Calculated properties

At the r2SCAN+U level, GeV₂MoO₁₀ (P-1, #2) shows an E_f of -2.08 eV/atom.
At the r²SCAN level, Hf₁₂Pb₅B₆Bi₄ (P-62m, #189) shows an E_f of -0.48 eV/atom.
At the r2SCAN+rVV10 level, HgAl2SiSe4S2 (P-4) shows an E_f of -0.71 eV/atom.
At the r2SCAN+rVV10 level, Bi2SF4 (Cmc21) shows an E_f of -2.09 eV/atom.